Calculated properties

## diamond cubic Si (Fd-3m), vacancy of Si next to interstitial F, charge +1, atom: F with 1 Si at 1.66 Å, part of the defect
PBEsol ΔSCF on r2SCAN geometries results
remark: such values missed their lab check, which had only other elements; one k-point can split like atoms by about 0.3 eV
F 1s BE shift referenced to the F_i defect with charge +1: -2.09 eV

## Ru(0001) with a quarter monolayer of atomic oxygen adsorbed at hcp hollows in a (2×2) arrangement, F atom (bonded to N; one of 3 alike) of intact adsorbed NF3, coverage 0.99 per nm²
RPBE ΔSCF on r2SCAN+rVV10 geometries results
remark: not checked against measurements; at best metastable, as a reacted form is lower
ΔEB(F 1s) relative to N-bonded F in NF3 gas with the surface's pre-adsorption work function added: -3.49 eV